Calculated properties

[RPBE//rev-vdW-DF2] surface reaction TiF4_ads → TiF3_ads + F_ads on Ti5Si3(0001), Si/Ti termination (remark: the saddle has no imaginary mode on a rigid slab; the program warned about an electronic state; the top lies below the separated reactants or products): ETS relative to the gas-phase reactant = -1.12 eV
[DFT-r2SCAN] amorphous 1:4:1 indium-gallium-zinc oxide, In atom (bonded to 6 O; 3.82 Å from the defect) at an O vacancy (charge 0; the missing O was bonded to 1 In, 1 Ga and 2 Zn; nearest metals Zn at 1.7 Å, In at 1.7 Å, Zn at 1.8 Å, Ga at 2.4 Å and Ga at 3.6 Å) (remark: such values missed their lab check, which had only other elements; a learned potential made the glass): indium-115 quadrupolar coupling C_Q = 277 MHz, EFG tensor asymmetry = 0.54